Crystal, Symmetry, Case, Functional, Remark, Result
corundum (Al2O3), -, "F_O-C_O associate, most stable geometry for each charge state", r²SCAN, the spin is unsure; the supercell may bias an open shell's anisotropy; not checked against measurements, "dΔE_f/dε for (001) in-plane biaxial strain (positive in tension), q = +1, εF = 0 at the VBM -57 meV/%; strain sensitivity of the defect formation energy under [100] uniaxial tensile stress, signed minimum over orientations (q = +1, Fermi level at VBM) -23 meV/%; maximum strain derivative of the defect formation energy over orientations, uniaxial tension along [100], charge state +1, Fermi level at the VBM -17 meV/%"
monoclinic ZrO2, -, "Ti_Zr-Si_Zr associate, most stable geometry for each charge state", r²SCAN, the supercell may bias an open shell's anisotropy; not checked against measurements, "dΔE_f/dε for (001) in-plane biaxial strain (positive in tension), q = -1, εF = 0 at the VBM 164 meV/%; dE_f/dε (uniaxial stress ∥ [100], tensile ε > 0, q = -1, EF = E_VBM) -10 meV/%"
MgO, Fm-3m, "Ti on Mg's site next to interstitial H, in its lowest form at each charge", r²SCAN, the supercell may bias an open shell's anisotropy; not checked against measurements, "min. slope of formation energy vs. (001) biaxial tensile strain across orientational variants of the defect, charge 0 -122 meV/%; upper bound over defect orientations of the formation energy change per unit tensile biaxial strain in the (001) plane, defect charge 0 -102 meV/%; rate of change of the formation energy with uniaxial-stress tensile strain along [110], q = 0, lowest value over orientations -70 meV/%; maximum ∂E_form/∂ε over orientations, uniaxial tension along [110] with lateral relaxation, charge state 0 -46 meV/%"
monoclinic HfO2, -, "Sn_Hf-Sn_Hf associate, most stable geometry for each charge state", HSE06, the supercell may bias an open shell's anisotropy; not checked against measurements, "dΔE_f/dε for (001) in-plane biaxial strain (positive in tension), q = +1, εF = 0 at the VBM 50 meV/%; dE_f/dε (uniaxial stress ∥ [100], tensile ε > 0, q = +1, EF = E_VBM) 4 meV/%"
cassiterite (SnO2), -, "Ta_Sn-Ga_Sn associate, most stable geometry for each charge state", DD-r2SCAN, the supercell may bias an open shell's anisotropy; not checked against measurements, "dΔE_f/dε for (001) in-plane biaxial strain (positive in tension), q = +1, εF = 0 at the VBM 59 meV/%; dE_f/dε (uniaxial stress ∥ [100], tensile ε > 0, q = +1, EF = E_VBM) 12 meV/%"
A-La2O3, -, "Hf_La-F_O associate, most stable geometry for each charge state", r²SCAN, the supercell may bias an open shell's anisotropy; not checked against measurements, "dΔE_f/dε for (001) in-plane biaxial strain (positive in tension), q = -1, εF = 0 at the VBM -96 meV/%; strain sensitivity of the defect formation energy under [100] uniaxial tensile stress, signed minimum over orientations (q = -1, Fermi level at VBM) -80 meV/%; maximum strain derivative of the defect formation energy over orientations, uniaxial tension along [100], charge state -1, Fermi level at the VBM 25 meV/%"
HfSiO4, I41/amd, "La on Hf's site next to interstitial H, in its lowest form at each charge", HSEsol, the supercell may bias an open shell's anisotropy; not checked against measurements, "dΔE_f/dε for (001) in-plane biaxial strain (positive in tension), q = +2, εF = 0 at the VBM -286 meV/%; strain sensitivity of the defect formation energy under [100] uniaxial tensile stress, signed minimum over orientations (q = +2, Fermi level at VBM) -153 meV/%; maximum strain derivative of the defect formation energy over orientations, uniaxial tension along [100], charge state +2, Fermi level at the VBM -117 meV/%"
hexagonal GeO2, -, "V_Ge-Hf_Ge associate, most stable geometry for each charge state", HSE06, the supercell may bias an open shell's anisotropy; depends on the cell's size; not checked against measurements, "dΔE_f/dε for (001) in-plane biaxial strain (positive in tension), q = -1, εF = 0 at the VBM -48 meV/%; strain sensitivity of the defect formation energy under [100] uniaxial tensile stress, signed minimum over orientations (q = -1, Fermi level at VBM) -119 meV/%; maximum strain derivative of the defect formation energy over orientations, uniaxial tension along [100], charge state -1, Fermi level at the VBM 88 meV/%"
ordered Hf0.5Zr0.5O2, "Pc, no. 7", "V_O-Ta_Hf associate, chemically ordered alloy, most stable configuration at every charge state", HSE06, the supercell may bias an open shell's anisotropy; not checked against measurements, "biaxial strain coefficient of the formation energy, (001) plane, tensile strain positive, charge state q = 0 50 meV/%; strain derivative of the defect formation energy under uniaxial tension along [100], charge state 0 20 meV/%"
rhombohedral AlLaO3, -, "Si_Al-N_O associate, most stable geometry for each charge state", DD-r2SCAN, "rough, as the host's stress is far from linear; the supercell may bias an open shell's anisotropy; not checked against measurements", "dΔE_f/dε for (001) in-plane biaxial strain (positive in tension), q = +1, εF = 0 at the VBM 58 meV/%; strain sensitivity of the defect formation energy under [100] uniaxial tensile stress, signed minimum over orientations (q = +1, Fermi level at VBM) -28 meV/%; maximum strain derivative of the defect formation energy over orientations, uniaxial tension along [100], charge state +1, Fermi level at the VBM 43 meV/%"
α-quartz SiO2, "P3221, no. 154", "O_i-Sn_Si associate, most stable geometry for each charge state", HSE06, the supercell may bias an open shell's anisotropy; not checked against measurements, "dΔE_f/dε for (001) in-plane biaxial strain (positive in tension), q = +2, εF = 0 at the VBM -60 meV/%; strain sensitivity of the defect formation energy under [100] uniaxial tensile stress, signed minimum over orientations (q = +2, Fermi level at VBM) -65 meV/%; maximum strain derivative of the defect formation energy over orientations, uniaxial tension along [100], charge state +2, Fermi level at the VBM 20 meV/%"
beta-Si3N4, P63/m, "C on N's site next to C on Si's site, in its lowest form at each charge", r²SCAN, the supercell may bias an open shell's anisotropy; not checked against measurements, "biaxial strain coefficient of the formation energy, (001) plane, tensile strain positive, charge state q = 0 107 meV/%; rate of change of the formation energy with uniaxial-stress tensile strain along [100], q = 0, lowest value over orientations 10 meV/%; maximum ∂E_form/∂ε over orientations, uniaxial tension along [100] with lateral relaxation, charge state 0 50 meV/%"
CaF2, Fm-3m, "vacancy of Ca next to interstitial F, in its lowest form at each charge", DD-r2SCAN, the supercell may bias an open shell's anisotropy; not checked against measurements, "dΔE_f/dε for (001) in-plane biaxial strain (positive in tension), q = -2, εF = 0 at the VBM -181 meV/%; strain sensitivity of the defect formation energy under [110] uniaxial tensile stress, signed minimum over orientations (q = -2, Fermi level at VBM) -70 meV/%; maximum strain derivative of the defect formation energy over orientations, uniaxial tension along [110], charge state -2, Fermi level at the VBM -30 meV/%"
Si2N2O, Cmc21, "vanadium (V, which isn't a vacancy) on Si's site, in its lowest form at each charge", DD-r2SCAN, the supercell may bias an open shell's anisotropy; not checked against measurements, "biaxial strain coefficient of the formation energy, (001) plane, tensile strain positive, charge state q = 0 -120 meV/%; strain derivative of the defect formation energy under uniaxial tension along [100], charge state 0 -72 meV/%"
monoclinic Ga2O3, -, "Li_Ga-Hf_Ga associate, most stable geometry for each charge state", r²SCAN, the supercell may bias an open shell's anisotropy; not checked against measurements, "dΔE_f/dε for (001) in-plane biaxial strain (positive in tension), q = +1, εF = 0 at the VBM -176 meV/%; dE_f/dε (uniaxial stress ∥ [100], tensile ε > 0, q = +1, EF = E_VBM) -58 meV/%"